| Formula | Symmetry | Case | Method | Remark | Result |
|---|---|---|---|---|---|
| RbPbTlBr6 | P312 | - | DFT-HSE06 | - | cell volume per atom 41.5 Å^3/atom |
| Sc$_{2}$ZrGa$_{2}$ | - | (101) surface slab, thickness ≈ 12 Å, indices referred to the ordered cell, Sn substituted for the outermost Ga | DFT-HSE06 | - | calculated E$_{g}$ 0.00 eV |
| Mn$_{2}$Fe$_{2}$Co (010) | Fmmm, #69 | d$_{slab}$ = 7.9 Å | DFT-PBEsol | - | N(E) within ~0.2 eV of E$_{F}$ 1.570 states/eV per atom; spin polarisation in the vicinity of the Fermi level 15.49 %; largest atomic spin magnetic moment 2.731 μ_B |
| CeNiSb2 | P4/nmm | (100) surface, 13.0 Å film | DFT-PBEsol | - | γ$_{surf}$ 1.08 J m-2 |
| tetragonal Pb2AcNaS4 | I4/mmm, tetragonal | - | PET-OMat-S (machine-learned potential) | - | arithmetic mean of the Voigt and Reuss shear moduli 25.61 GPa; Young's modulus (Voigt–Reuss–Hill average) 65.17 GPa; elastic modulus C$_{11}$ 119.0 GPa; elastic modulus C$_{12}$ 19.24 GPa; elastic modulus C$_{13}$ 18.14 GPa; elastic modulus C$_{33}$ 85.68 GPa |
| Ta$_{2}$VSi$_{2}$ | P4/mbm, #127 | Hf$_{\mathrm{V}}$, 1 out of 6 | revTPSS | doubtful: it includes the strain energy of another functional's geometry | substitution energy E$_{sub}$ -0.14 eV |
| WPt$_{9}$Cu$_{2}$ | P4/mmm, #123 | Ni$_{\mathrm{Cu}}$, 1 out of 8 | DFT-r2SCAN | - | N(E) within ~0.4 eV of E$_{F}$ 0.867 states/eV per atom; spin polarisation in the vicinity of the Fermi level -2.87 % |
| LiBaGaP2 | C2/m | (100) surface, 10.8 Å film | HISS+SOC | - | calculated E$_{g}$ (direct) 1.472 eV |